Computed values

Crystal & Space group & Case & Functional & Median speed (heat carriers along the worst direction) [km/s] & Median lifetime (heat carriers along the worst direction) [ps] \\
\hline
AsSe₂ & C2 & at 300 K & r2SCAN+rVV10 & 0.78 & 11 \\
monoclinic germanium phosphide & - & at 600 K & r2SCAN+rVV10 & 0.85 & 25 \\